Compound; Symmetry; Case; Theory; Remark; Result
Si; Fd-3m; Rh on Si's site at the 90° Shockley partial, Burgers vector 1/6⟨112⟩, line along ⟨110⟩, glide plane (111), core structure: glide set, with the single-period reconstruction, one defect per 15.4 Å of line; HSE06 on r2SCAN geometries; the same calculation in r2SCAN missed its lab check; "binding energy to the dislocation (positive if they attract, Fermi level 0.1 eV above the valence band) 0.74 eV; binding energy to the dislocation (positive if they attract, Fermi level 0.98 eV above the valence band) 1.77 eV"
GaP; F-43m; O on P's site at the P core of the Lomer edge dislocation, Burgers vector 1/2⟨110⟩, line along ⟨110⟩, glide plane (001), core structure: 5/7 ring, one defect per 15.4 Å of line; HSE06 on r2SCAN geometries; "the same calculation in r2SCAN missed its lab check in Si; includes the potential of a charged line, which depends on the cell; the crystal between the cell's cores is strongly sheared"; "binding energy to the dislocation (positive if they attract, Fermi level 0.37 eV above the valence band) 1.43 eV; binding energy to the dislocation (positive if they attract, Fermi level 1.59 eV above the valence band) 2.19 eV"
cubic indium phosphide; F4̄3m, cubic; Bi_P at the P core of the 30° Shockley partial dislocation, Burgers vector 1/6⟨112⟩, line along ⟨110⟩, glide plane (111), core structure: glide set, with its core atoms paired along the line, one defect per 16.7 Å of line; r²SCAN; this method missed its lab check in Si; "binding energy to the dislocation (positive if they attract, Fermi level 0.49 eV above the valence band) 0.35 eV; binding energy to the dislocation (positive if they attract, Fermi level 0.99 eV above the valence band) 0.46 eV"
cubic gallium arsenide; F4̄3m, cubic; substitutional Be on the Ga site at the Ga-core vacancy-type Frank partial, Burgers vector 1/3⟨111⟩, line along ⟨110⟩, fault plane (111), lowest core structure found, one defect per 16.0 Å of line; r²SCAN; "this method missed its lab check in Si; includes the potential of a charged line, which depends on the cell"; binding energy to the dislocation (positive if they attract, charge -1) 0.13 eV